| crystal | symmetry | case | theory | remark | result |
|---|---|---|---|---|---|
| alpha-quartz SiO2 | P3_221, No. 154 | Al_Si–Ge_Si center, charge 0, spin 1/2, about C1 symmetry, nucleus: O with 1 Si at 1.59 Å and 1 Al at 1.69 Å, 2.72 Å from the atom with the most spin | PBEsol on HSE06 geometries | HSE06, which gave the structure, may spread the hole too far | ¹⁷O Fermi contact term -2.33 MHz; ¹⁷O anisotropic hfi parameter (A∥ − a)/2 -15.7 MHz; nuclear quadrupole coupling constant of ¹⁷O -2.90 MHz; Voronoi spin population of the atom 0.102 electrons |
| HfZrO4 | Pc, No. 7 | C_O–V_O center, polar orthorhombic phase, Hf and Zr in alternate (001) planes, charge -1, spin 1/2, on the O site with 1 Hf and 2 Zr at a mean 2.11 Å and the O site with 2 Hf and 2 Zr at a mean 2.19 Å, about C1 symmetry, nucleus: O with 2 Hf at 2.03 to 2.12 Å and 1 Zr at 2.17 Å, 3.19 Å from the atom with the most spin | HSE06 | this charge is never the stable one | ¹⁷O Fermi contact term -14.1 MHz; ¹⁷O anisotropic hfi parameter (A∥ − a)/2 -3.49 MHz; nuclear quadrupole coupling constant of ¹⁷O 1.46 MHz; η_EFG 0.69; Voronoi spin population of the atom 0.045 electrons; PAW-sphere s spin population of the atom 0.002 electrons |
| InGaZnO4 | P2/m, No. 10 | V_Ga–V_O center, Ga and Zn ordered in rows, charge 0, spin 1/2, on the O site with 2 Ga and 2 Zn at a mean 1.99 Å, about C1 symmetry, nucleus: O with 3 In at 2.10 to 2.11 Å, 3.1 Å from the atom with the most spin | r2SCAN on HSE06 geometries | in a test radical the isotropic part was over 25% off the all-electron value | ¹⁷O Fermi contact term -9.33 MHz; ¹⁷O anisotropic hfi parameter (A∥ − a)/2 -8.20 MHz |
| alpha-Al2O3 | R-3c, No. 167 | Cu_i, charge +2, spin 1/2, about Ci symmetry, nucleus: O with 4 Al at 1.91 to 2.07 Å and 1 Cu at 1.93 Å, 1.93 Å from the atom with the most spin, mean of 4 alike | HSE06 | - | ¹⁷O Fermi contact term -32.1 MHz; ¹⁷O anisotropic hfi parameter (A∥ − a)/2 -14.2 MHz; nuclear quadrupole coupling constant of ¹⁷O 2.36 MHz; η_EFG 0.63; Voronoi spin population of the atom 0.073 electrons; PAW-sphere s spin population of the atom 0.004 electrons |
| zircon-type HfSiO4 | - | V_O, charge -3, spin 1/2, about Cs symmetry, nucleus: O with 1 Si at 1.62 Å and 2 Hf at 2.16 to 2.17 Å, 3.69 Å from the atom with the most spin, mean of 2 alike | DD-PBE0 on HSE06 geometries | the state is in doubt | ¹⁷O Fermi contact term -18.1 MHz; ¹⁷O anisotropic hfi parameter (A∥ − a)/2 -2.57 MHz; nuclear quadrupole coupling constant of ¹⁷O -2.75 MHz; Voronoi spin population of the atom 0.041 electrons |
| monoclinic Ga2O3 | - | V_Ga, charge 0, spin 1/2, on the Ga site with 4 O at a mean 1.84 Å, about C1 symmetry, nucleus: O with 1 O at 1.31 Å and 1 Ga at 2.20 Å, with the most spin | PBEsol on HSE06 geometries | this charge is never the stable one | ¹⁷O Fermi contact term -23.5 MHz; ¹⁷O anisotropic hfi parameter (A∥ − a)/2 -89.2 MHz; nuclear quadrupole coupling constant of ¹⁷O 14.7 MHz; Voronoi spin population of the atom 0.532 electrons |
| monoclinic HfO2 | P2_1/c, No. 14 | Co_Hf, charge +1, spin 1, about C1 symmetry, nucleus: O with 1 Co at 1.97 Å and 2 Hf at 2.36 to 2.37 Å, 1.97 Å from the atom with the most spin | DD-PBE0 on HSE06 geometries | a lower, rearranged state exists; the ground state is unsure | ¹⁷O Fermi contact term -27.8 MHz; ¹⁷O anisotropic hfi parameter (A∥ − a)/2 -64.6 MHz; nuclear quadrupole coupling constant of ¹⁷O -13.0 MHz; Voronoi spin population of the atom 0.869 electrons |
| monoclinic ZrO2 | P2_1/c, No. 14 | V_O–V_O center, charge +1, spin 1/2, on the O site with 4 Zr at a mean 2.21 Å and the O site with 3 Zr at a mean 2.09 Å, about C1 symmetry, nucleus: O with 4 Zr at 2.12 to 2.34 Å, 4.43 Å from the atom with the most spin | r2SCAN on HSE06 geometries | in a test radical the isotropic part was over 25% off the all-electron value | ¹⁷O Fermi contact term -9.53 MHz; ¹⁷O anisotropic hfi parameter (A∥ − a)/2 -4.32 MHz |
| rutile TiO2 | - | V_O, charge 0, spin 1, about C1 symmetry, nucleus: O with 3 Ti at 1.87 to 2.00 Å, 4.04 Å from the atom with the most spin | HSE06 | - | ¹⁷O Fermi contact term 3.55 MHz; ¹⁷O anisotropic hfi parameter (A∥ − a)/2 -1.66 MHz; Voronoi spin population of the atom 0.014 electrons; PAW-sphere s spin population of the atom -0.001 electrons; p-orbital spin population in the atom's PAW sphere -0.010 electrons |
| ZnO | - | Cu_Zn–H_i center, charge +1, spin 1/2, about Cs symmetry, nucleus: O with 1 Cu at 1.84 Å and 3 Zn at 1.98 to 2.02 Å, 1.84 Å from the atom with the most spin, mean of 2 alike | PBEsol on HSE06 geometries | - | ¹⁷O Fermi contact term -8.14 MHz; ¹⁷O anisotropic hfi parameter (A∥ − a)/2 -16.8 MHz; nuclear quadrupole coupling constant of ¹⁷O -1.75 MHz; Voronoi spin population of the atom 0.102 electrons |
| sinoite (Si2N2O) | - | Cu_Si, charge 0, spin 3/2, about C1 symmetry, nucleus: O with 1 Si at 1.60 Å and 1 Cu at 1.81 Å, 1.81 Å from the atom with the most spin | r2SCAN on HSE06 geometries | in a test radical the isotropic part was over 25% off the all-electron value | ¹⁷O Fermi contact term -17.8 MHz; ¹⁷O anisotropic hfi parameter (A∥ − a)/2 5.64 MHz |
| alpha-quartz GeO2 | - | N_O, charge +1, spin 1, about C1 symmetry, nucleus: O with 2 Ge at 1.75 Å, 3.05 Å from the atom with the most spin | DD-PBE0 on HSE06 geometries | a lower, rearranged state exists | ¹⁷O Fermi contact term -3.83 MHz; ¹⁷O anisotropic hfi parameter (A∥ − a)/2 -1.19 MHz; nuclear quadrupole coupling constant of ¹⁷O -7.38 MHz; Voronoi spin population of the atom 0.012 electrons |
| rutile SnO2 | P42/mnm | vacancy of Sn, charge -2, spin 1, about Ci symmetry, nucleus: O with 2 Sn at 2.07 to 2.10 Å, with the most spin, mean of 2 alike | HSE06 | this charge is never the stable one | ¹⁷O Fermi contact term -25.4 MHz; ¹⁷O anisotropic hfi parameter (A∥ − a)/2 -67.0 MHz; nuclear quadrupole coupling constant of ¹⁷O -14.3 MHz; η_EFG 0.69; Voronoi spin population of the atom 0.917 electrons; PAW-sphere s spin population of the atom 0.013 electrons |